Calculated properties

formula	symmetry	system	method	harmonic wavenumber (64-site cell, one k-point) [cm-1]
diamond cubic Si	Fd-3m	C on Si's site next to a vacancy of Si, charge -1, Cs symmetry, local vibrational mode: the highest of 2	HSE06 at r2SCAN's lattice	793